Crystal; System; Theory; Remark; Zero-point energy correction to the reaction energy to the separated products [eV]
H-terminated Ge(110) except at the reaction site; "reaction AsH2* + H* → AsH* + H2(g) (elimination from an adsorbed fragment; the group's H leaves with the other site's H) at two bonded surface atoms (Ge-AsH2 and Ge-H), lateral cell area of 1.36 nm²"; r2SCAN+rVV10; the path's product lies well above the lowest; -0.16